Calculated properties

Within r2SCAN+rVV10, the band of the antisymmetric Al-N stretch of NH bonded to three Al (2 modes per cell) at the reacting site before the step O-H* + MoO2Cl2 → O-MoO2Cl* + HCl on (OH + H)/AlN(10-10) at full coverage (one OH atop each surface Al, one H atop each surface N) (A_cell = 0.9 nm²) (remark: not checked against measurements; less sure, as it couples to atoms that were held) is found to have a per-cell infrared absorption intensity for light polarized normal to the surface of 1.2 km/mol.
Within r2SCAN, a Zn atom (bonded to 4 O; 2.83 Å from the defect) at an O vacancy with one H 2.0 Å away (charge -1; as H on metal; the missing O was bonded to 2 Ga and 2 Zn; the metals nearest to the vacant site are Ga at 1.5 Å, Zn at 1.6 Å, Ga at 2.0 Å, Zn at 2.7 Å and Zn at 2.8 Å) in amorphous Ga-Zn mixed oxide with a molar Ga-to-Zn ratio of 2:1 (remark: such values missed their lab check; a learned potential made the glass; metals trap two of the electrons) is found to have a nuclear quadrupole coupling constant C_Q of ⁶⁷Zn of 23.1 MHz and a quadrupolar asymmetry of 0.38.
Within HSE06 on r2SCAN geometries, an In atom (bonded to 5 O; 2.42 Å from the defect) at an O vacancy with one H 3.9 Å away (charge -1; as H on metal; the missing O was bonded to 1 In and 3 Zn; the metals nearest to the vacant site are In at 1.7 Å, Zn at 1.8 Å, In at 2.4 Å, In at 2.5 Å and Zn at 3.2 Å) in amorphous In-Zn mixed oxide with a molar In-to-Zn ratio of 1:2 (remark: such values missed their lab check, which had only other elements; a learned potential made the glass; it may ionize in a larger cell; metals trap two of the electrons, and in HSE06 such forms are almost never as stable as charge +1; includes a lasting rearrangement of the glass; the sign means little, as η is near 1) is found to have a nuclear quadrupole interaction constant C_Q(¹¹⁵In) of -143 MHz.
Within r2SCAN with semicore states, an O atom (bonded to 3 Ga at 1.83 to 1.89 Å) in amorphous Ga-Zn mixed oxide with a molar Ga-to-Zn ratio of 1:1 (quenched, defect-free, sample ID 7) (remark: such values missed their lab check; a learned potential made the glass) is found to have a ¹⁷O C_Q of 5.00 MHz.
an O vacancy near the interface of HfO2/SiO2 on Si(001) (model 2) (3.7 Å into the amorphous HfO2 from interface 3, the second interface of SiO2 with HfO2, at a site bonded to 3 Hf) was studied in HSE06 (remark: one site in one model; one charge is only metastable; a lower structure may be missing; this method missed its lab check; includes rebonding), where its ΔQ (+2/0) equals 16.7 amu^½ Å.
the elementary step SiH2I* → SiHI* + H* on the Si-terminated (210) surface of HfSi (cell with b < c < a) was studied in optB88-vdW//rev-vdW-DF2 (remark: the same calculation in rev-vdW-DF2 missed its lab check; the barrier may be far too high, as the path may not begin at the reactant's lowest pose), where its intrinsic activation energy of the surface step, from the adsorbed reactant equals 0.52 eV.
A defect pair of substitutional Zn and Co at an interstitial site in silicon (Si) (charge 0, spin 1/2, about Cs symmetry, nucleus: Si with 3 Si at 2.33 to 2.37 Å, 1 Zn at 2.44 Å and 1 Co at 2.64 Å, 2.64 Å from the atom with the most spin, mean of 2 alike) was studied in DD-PBE0 on HSE06 geometries (remark: the ground state is unsure; may be spin-contaminated; the isotropic part lacks core polarization), where its ²⁹Si isotropic hf coupling (Axx + Ayy + Azz)/3 equals -37.3 MHz and its axial component b of the ²⁹Si hyperfine tensor (A∥ = a + 2b) equals 2.81 MHz.
A defect pair of a W dopant on a Hf site and H at an interstitial site in m-hafnium oxide (total magnetic moment 2 μB for q = -1 and 1 μB for q = -2, metastable configuration at q = -2) was studied in r2SCAN + one-dimensional multiphonon theory with HSE06 coupling (remark: one charge would lose its carrier to a band; from an extrapolated curve; such values missed their lab check badly, and real capture can be far faster), where its direct MPE electron capture cross section at 300 K (initial charge -1) equals 2.2e-22 cm².